DFT results

Q: What does DFT (LDA) give for NaCsPo(100) surface (P4/nmm, #129) (13.4 Å film)?
A: The electron affinity χ is 2.3 eV.

Q: What does TASK give for the (10-10) surface of Sr2MgS3 (P-3m1) (7.0 Å film)?
A: The electron affinity χ is 0.9 eV.

Q: What does DFT-PBEsol give for a (100) thin film of Na3H2I (about 9 Å thick (on the ordered crystal's own axes), with Ag for the outermost Na)?
A: The electron affinity χ is 3.5 eV.

Q: What does HSEsol give for Cd3O2S(010) surface (Cc, #9) (11.3 Å film)?
A: The electron affinity χ is 5.0 eV.

Q: What does DFT-HSE06 give for the (100) surface of Ca2GeP2 (Cmc21) (7.6 Å film)?
A: The electron affinity χ is 2.5 eV.

Q: What does BLYP give for cesium strontium bromide(11-20) surface (R-3, #148) (8.1 Å film)?
A: The electron affinity χ is 1.5 eV.

Task: estimate the vdW-DF3-opt2 result for the (001) surface of RbCuTe3 (C2/c) (7.7 Å film).
Answer: electron affinity χ 4.6 eV

Task: estimate the DFT-HSE06 result for beryllium diphosphide(001) surface (P41212, #92) (12.7 Å film).
Answer: electron affinity χ 3.8 eV

Q: What does DFT (LDA) give for AuSbS2(100) surface (P-1, #2) (10.7 Å film)?
A: The electron affinity χ is 4.6 eV.

Q: What does DFT-r2SCAN give for Na2KP(110) surface (Fm-3m, #225) (10.1 Å film)?
A: The electron affinity χ is 2.0 eV.

Q: What does PBEsol+D3(BJ) give for a 2D sheet of GaIn5TeSe5 (Cm, #8) (2 layers) (remark: doubtful)?
A: The electron affinity χ is 4.5 eV.

Task: estimate the HSE03 result for Al2InAs3(010) surface (Cc, #9) (18.5 Å film).
Answer: electron affinity χ 4.0 eV

Task: estimate the DFT-PBEsol result for Tl2SeBr6(101) surface (I4/m, #87) (11.8 Å film).
Answer: electron affinity χ 4.8 eV

Q: What does DFT-HSE06 give for the (100) surface of In5N2PAs2 (Imm2) (7.8 Å film)?
A: The electron affinity χ is 4.2 eV.

Task: estimate the DFT-r2SCAN result for ZnHg3Se2Te2(11-20) surface (R3m, #160) (6.6 Å film).
Answer: electron affinity χ 4.2 eV

Task: estimate the DFT-HSE06 result for calcium tin oxide(100) surface (Pnma, #62) (8.5 Å film).
Answer: electron affinity χ 4.1 eV